Calculated properties

| Formula | Case | Functional | Remark | Result |
|---|---|---|---|---|
| gaseous BH2(OSiMe3)⁺ | doublet, cation of: (trimethylsiloxy)borane | ωB97X-D3(BJ) | - | B-H distance (center to ligand) 1.192 Å; B-O distance 1.368 Å; H-B-H angle 125 degrees; smallest H-B-O angle 117 degrees; largest H-B-O angle 118 degrees |
| gaseous BH3(py) | name: trihydrido(pyridine)boron | ωB97X-D3(BJ) | - | B-H distance (center to ligand) 1.219 Å; B-N distance 1.623 Å; smallest H-B-H angle 113 degrees; largest H-B-H angle 114 degrees; smallest H-B-N angle 105 degrees; largest H-B-N angle 106 degrees |
| gaseous BH(AsH3) | name: (arsine)hydridoboron | ωB97X-D3(BJ) | a ground state's spin is unsure; a species has a lower, rearranged form; the neutral has a lower form | B-H distance (center to ligand) 1.189 Å; B-As distance 1.932 Å; As-B-H angle 128 degrees |
| gaseous BH(NMe2) | name: (dimethylamido)hydridoboron | ωB97X-D3(BJ) | - | B-H distance (center to ligand) 1.199 Å; B-N distance 1.377 Å; H-B-N angle 125 degrees |
| an intermediate of the gas-phase addition MoOCl4 + BH3 → MoH(BH2O)Cl4 | singlet, with both the old and the new bonds | ωB97X-D3(BJ) | - | B-H distance (bond that the reaction breaks) 1.33 Å; B-H Mayer bond order (bond that the reaction breaks) 0.55; Mo-H distance (bond that the reaction forms) 1.90 Å; Mo-H Mayer bond order (bond that the reaction forms) 0.40; B-O distance (bond that the reaction forms) 1.51 Å; B-O Mayer bond order (bond that the reaction forms) 0.68 |
| gaseous BH2(OMe) | - | PBE0-D3(BJ) | - | B-H distance (centre to ligand) 1.203 Å; B-O distance (centre to ligand) 1.339 Å; intrinsic atomic orbital charge on the central B 0.15 e; Bader charge on the central B 2.05 e |
| gaseous BH2Ph⁻ | doublet, anion of: phenylborane | ωB97X-D3(BJ) | - | B-H distance (center to ligand) 1.219 Å; B-C distance (center to ligand) 1.513 Å; C-B-H angle 121 degrees; H-B-H angle 118 degrees |
| gaseous BH3(CO) | - | PBE0-D3(BJ) | - | B-H distance (centre to ligand) 1.208 Å; B-C distance (centre to ligand) 1.511 Å; intrinsic atomic orbital charge on the central B -0.60 e; Bader charge on the central B 1.75 e |
| gaseous BH2(OH) | - | PBE0-D3(BJ) | - | B-H distance (centre to ligand) 1.195 Å; B-O distance (centre to ligand) 1.348 Å; intrinsic atomic orbital charge on the central B 0.18 e; Bader charge on the central B 2.06 e |
| gaseous BH2(OH2)⁺ | singlet, cation of: aquadihydridoboron | ωB97X-D3(BJ) | - | B-H distance (center to ligand) 1.179 Å; B-O distance 1.454 Å; H-B-H angle 133 degrees; H-B-O angle 113 degrees |
| gaseous BH2(NMe2) | - | PBE0-D3(BJ) | - | B-H distance (centre to ligand) 1.197 Å; B-N distance (centre to ligand) 1.384 Å; intrinsic atomic orbital charge on the central B -0.04 e; Bader charge on the central B 1.97 e |
| gaseous BH3(PH3) | name: trihydrido(phosphine)boron | ωB97X-D3(BJ) | - | B-H distance (center to ligand) 1.210 Å; B-P distance 1.923 Å; H-B-H angle 114 degrees; H-B-P angle 104 degrees |
| gaseous BH2(NH2) | name: aminoborane | ωB97X-D3(BJ) | - | B-H distance (center to ligand) 1.198 Å; B-N distance 1.391 Å; H-B-H angle 122 degrees; H-B-N angle 119 degrees |
| gas-phase ligand exchange between RuCl4 and BH3 to form RuHCl3 and BH2Cl | - | ωB97X-D3(BJ) | - | B-H distance (reacting bond in the second reactant) 1.20 Å; B-H Mayer bond order (reacting bond in the second reactant) 0.98; Hirshfeld charge on the B in the second reactant 0.18 e |